Simulation summary

## ordered Nb$_{3}$In$_{0.5}$Al$_{0.5}$ (No. 200)
r2SCAN meta-GGA results
volume per atom: 18.0 Å3/atom

## Pu$_{2}$K$_{2}$Cl$_{7}$ (No. 65)
r2SCAN+rVV10 results
volume per atom: 30.2 Å3/atom